Computed values

[PBEsol] osmium dioxide in C2/m: formation energy = -0.95 eV/atom [experiment: OsO2 (tetragonal, P42/mnm): formation enthalpy = -294.6 kJ/mol (298 K)]
[r²SCAN+rVV10] KBiAs (potassium bismuth arsenide) in C2/m: formation energy = -0.35 eV/atom
[r2SCAN] Sc2MgC in P-3m1: formation energy = -0.44 eV/atom
[r2SCAN] ZrNiH (zirconium nickel hydride) in Cmcm: formation energy = -0.46 eV/atom